First-principles data

| formula | system | method | remark | result |
|---|---|---|---|---|
| OH-functionalized amorphous SiO2 (4.1 groups/nm²) | reaction O-H* + O-GeBr3* → (O)2GeBr2* + HBr (later ligand exchange; following O-H* + GeBr4 → O-GeBr3* + HBr; the grafted Ge is bonded to one O of the surface), 1.45 nm² cell | transition-state theory on rev-vdW-DF2//r²SCAN+rVV10 | r2SCAN+rVV10 missed its lab check on barriers; one patch of a glass that a learned potential made | log10 of the rate constant of crossing the barrier in s⁻¹ (100 °C) -1.7; log10 of the rate constant of crossing the barrier in s⁻¹ (200 °C) 1.2; log10 of the rate constant of crossing the barrier in s⁻¹ (300 °C) 3.0; log10 of the rate constant of crossing the barrier in s⁻¹ (400 °C) 4.3 |
| Si3N4 (amorphous, surface NH2: 4.3 nm⁻², surface NH: 4.3 nm⁻²) | etch step (*N)2SiF2 + HF(g) + HF(g) → (*N)SiF3 + *NH + HF(g) (HF breaking the Si-N back bond, with a second HF as the proton's relay; once the site has reacted with 1 HF), at the Si that starts bonded to F at 1.59, F at 1.61, N at 1.73 and N at 1.75 Å, whose 1.73 Å bond breaks, 1.16 nm² cell | transition-state theory on HSE06-D3(BJ)//r²SCAN+rVV10 | r2SCAN+rVV10 missed its lab check on barriers; a higher saddle may lie on the way; a proton is already shared or passed in the adsorbed state; its edge-sharing tetrahedra may be unusually reactive; one patch of a glass that a learned potential made; one site of one small amorphous model; the surface is metastable, as it has a lower form | log10 of the rate constant of crossing the barrier in s⁻¹ (from the adsorbed state, 25 °C) -15.7; log10 of the rate constant of crossing the barrier in s⁻¹ (from the adsorbed state, 250 °C) -3.5; log10 of the rate constant of crossing the barrier in s⁻¹ (from the adsorbed state, 600 °C) 2.9 |
| bare monoclinic HfO2(-111) | ligand transfer O* + TaF5 → O-TaF4* + F*, which hands F to a top Hf atom (originally bonded to 6 O), 1.31 nm² cell | transition-state theory on r²SCAN+rVV10 | not checked against measurements; a higher saddle may lie on the way | log10 of the rate constant of crossing the barrier in s⁻¹ (from the adsorbed state, 150 °C) 4.8; log10 of the rate constant of crossing the barrier in s⁻¹ (from the adsorbed state, 250 °C) 6.1; log10 of the rate constant of crossing the barrier in s⁻¹ (from the adsorbed state, 350 °C) 7.0 |
| otherwise bare Ge(001)-(2×1) | reaction CH3* + H* → CH4(g) (recombinative desorption) at facing atoms of two dimer rows (Ge-CH3 and Sn-H), 2.56 nm² cell | transition-state theory on HSE06-D3(BJ)//r²SCAN+rVV10 | r2SCAN+rVV10 missed its lab check on barriers | log10 of the rate constant of crossing the barrier in s⁻¹ (300 °C) -3.7; log10 of the rate constant of crossing the barrier in s⁻¹ (400 °C) -1.2; log10 of the rate constant of crossing the barrier in s⁻¹ (500 °C) 0.6 |
| otherwise clean GaAs(110) surface | reaction CH3* + H* → CH4(g) (recombinative desorption) at two bonded surface atoms (Ga-CH3 and Bi-H), 1.35 nm² cell | transition-state theory on HSE06-D3(BJ)//r²SCAN+rVV10 | r2SCAN+rVV10 missed its lab check on barriers | log10 of the rate constant of crossing the barrier in s⁻¹ (400 °C) 5.7; log10 of the rate constant of crossing the barrier in s⁻¹ (550 °C) 7.0; log10 of the rate constant of crossing the barrier in s⁻¹ (700 °C) 7.9 |
| Si(100)-(2×1) fully covered by NH2–Si–Si–H dimers, all oriented the same way within the row | etch step (*Si)2(*SiH)Si(NH2) + HF(g) + H2O(g) → (*Si)(*SiH)SiF(NH2) + *SiH + H2O(g) (HF breaking the Si-Si back bond, with H2O as the proton's relay), 1.18 nm² cell | transition-state theory on RPBE//r²SCAN+rVV10 | r2SCAN+rVV10 missed its lab check on barriers | log10 of the rate constant of crossing the barrier in s⁻¹ (from the adsorbed state, 25 °C) -22.4; log10 of the rate constant of crossing the barrier in s⁻¹ (from the adsorbed state, 250 °C) -7.2; log10 of the rate constant of crossing the barrier in s⁻¹ (from the adsorbed state, 600 °C) 1.0 |
| hydroxylated β-Ga2O3(010), with 5.8 terminal OH and 5.8 bridging OH per nm² | reaction O-H* + GaBr3 → O-GaBr2* + HBr (first ligand exchange), 1.37 nm² cell | transition-state theory on RPBE//r²SCAN+rVV10 | r2SCAN+rVV10 missed its lab check on barriers; a lower path may exist; the saddle may be that of another motion; this method's largest rise lies between other states | log10 of the rate constant of crossing the barrier in s⁻¹ (from an intermediate, 100 °C) 6.2; log10 of the rate constant of crossing the barrier in s⁻¹ (from an intermediate, 200 °C) 7.8; log10 of the rate constant of crossing the barrier in s⁻¹ (from an intermediate, 300 °C) 8.9; log10 of the rate constant of crossing the barrier in s⁻¹ (from an intermediate, 400 °C) 9.7 |
| Ge(111), with one H on each top Ge atom | etch step (*Ge)2GeI2 → the surface without it + GeI2(g) (GeI2 leaving; once the site has reacted with 1 HI), 1.25 nm² cell | transition-state theory on rev-vdW-DF2//r²SCAN+rVV10 | r2SCAN+rVV10 missed its lab check on barriers; the products lie above the transition state; the saddle may be that of another motion | log10 of the rate constant of crossing the barrier in s⁻¹ (25 °C) -1.1; log10 of the rate constant of crossing the barrier in s⁻¹ (250 °C) 5.4; log10 of the rate constant of crossing the barrier in s⁻¹ (600 °C) 8.9 |